When CdCs2P2Zn (Ibam, orthorhombic) is calculated with r2SCAN+rVV10, the Cs 5p orbital occupancy per atom is 5.9, the occupied Cs 5p band center relative to the valence band maximum is -9.82 eV, the Cd 4d orbital occupancy per atom is 10, the occupied Cd 4d band center relative to the valence band maximum is -8.74 eV, the Zn 3d orbital occupancy per atom is 10 and the occupied Zn 3d band center relative to the valence band maximum is -6.82 eV.

We ran r2SCAN+U on Cl8NaPb2Pu (P2/m, monoclinic) and found that its Pb 6s orbital occupancy per atom is 2.0, its occupied Pb 6s band center relative to the valence band maximum is -6.60 eV, its Pb 6p orbital occupancy per atom is 1.2, its Pu 6d orbital occupancy per atom is 1.7, its Pu 5f orbital occupancy per atom is 5.2 and its occupied Pu 5f band center relative to the valence band maximum is -0.49 eV.

We ran DFT (r2SCAN) on NiSc3Te2Zr3 (P-62m, hexagonal) and found that its Te 5s orbital occupancy per atom is 1.6, its normalized first moment of the occupied Te 5s projected density of states about E_F is -13.02 eV, its Te 5p orbital occupancy per atom is 4.3 and its normalized first moment of the occupied Te 5p projected density of states about E_F is -4.96 eV.

We ran DFT (r2SCAN) on C2GaNb4S (P-6m2, hexagonal) and found that its C 2p orbital occupancy per atom is 3.2, its normalized first moment of the occupied C 2p projected density of states about E_F is -4.91 eV, its S 3p orbital occupancy per atom is 4.5 and its normalized first moment of the occupied S 3p projected density of states about E_F is -5.90 eV.

We ran r2SCAN+rVV10 on C19H17NaO19Zn3 (P1, triclinic) and found that its O 2p orbital occupancy per atom is 4.9 and its occupied O 2p band center relative to the valence band maximum is -3.27 eV.

We ran DFT (r2SCAN) on AcGaO5Zr (C2/c, monoclinic) and found that its Ga 4s orbital occupancy per atom is 0.5, its occupied Ga 4s band center relative to the valence band maximum is -4.98 eV, its Ga 4p orbital occupancy per atom is 0.8, its occupied Ga 4p band center relative to the valence band maximum is -2.82 eV, its Ac 6d orbital occupancy per atom is 1.0 and its occupied Ac 6d band center relative to the valence band maximum is -2.12 eV.

When MnSi2Y (Pnma, orthorhombic) is calculated with DFT (r2SCAN), the Y 4d orbital occupancy per atom is 2.3, the normalized first moment of the occupied Y 4d projected density of states about E_F is -2.75 eV, the Mn 3d orbital occupancy per atom is 5.8, the normalized first moment of the occupied Mn 3d projected density of states about E_F is -2.48 eV, the Si 3p orbital occupancy per atom is 3.0 and the normalized first moment of the occupied Si 3p projected density of states about E_F is -3.69 eV.

When Y2PdPt (P4/mmm) is calculated with DFT (r2SCAN), the Y 4d orbital occupancy per atom is 2.0, the normalized first moment of the occupied Y 4d projected density of states about E_F is -2.78 eV, the Pd 4d orbital occupancy per atom is 9.3, the normalized first moment of the occupied Pd 4d projected density of states about E_F is -3.42 eV, the Pt 5d orbital occupancy per atom is 9.0 and the normalized first moment of the occupied Pt 5d projected density of states about E_F is -3.55 eV.

When NiCo3Te8 (R-3m) is calculated with r2SCAN+rVV10, the Te 5p orbital occupancy per atom is 4.2 and the normalized first moment of the occupied Te 5p projected density of states about E_F is -3.27 eV.

When BiPd6Se2 (I4mm, tetragonal) is calculated with DFT (r2SCAN), the Se 4p orbital occupancy per atom is 4.3 and the normalized first moment of the occupied Se 4p projected density of states about E_F is -4.47 eV.

When NiRh4Zn5 (P4/mmm, tetragonal) is calculated with DFT (r2SCAN), the Ni 3d orbital occupancy per atom is 9.1, the normalized first moment of the occupied Ni 3d projected density of states about E_F is -1.49 eV, the Rh 4d orbital occupancy per atom is 8.7, the normalized first moment of the occupied Rh 4d projected density of states about E_F is -1.97 eV, the Zn 3d orbital occupancy per atom is 10 and the normalized first moment of the occupied Zn 3d projected density of states about E_F is -6.82 eV.

When Bi3Sr2 (Pnna, orthorhombic) is calculated with r2SCAN+rVV10, the Bi 6s orbital occupancy per atom is 1.9, the normalized first moment of the occupied Bi 6s projected density of states about E_F is -10.60 eV, the Bi 6p orbital occupancy per atom is 3.9 and the normalized first moment of the occupied Bi 6p projected density of states about E_F is -2.09 eV.